1. amorphous Ga-Zn oxide (Ga:Zn = 5:1), Zn atom (bonded to 5 O; to 4 O without the defect; 3.38 Å from the defect) at interstitial H (charge +1; as a hydroxyl; nearest metals Ga at 2.3 Å, Ga at 2.4 Å, Ga at 2.5 Å, Ga at 2.5 Å and Ga at 3.1 Å): DFT (r2SCAN) (remark: such values missed their lab check; a learned potential made the glass; the sign means little, as η is near 1) electric quadrupole interaction constant C_Q(⁶⁷Zn) -18.6 MHz, EFG asymmetry parameter η 0.92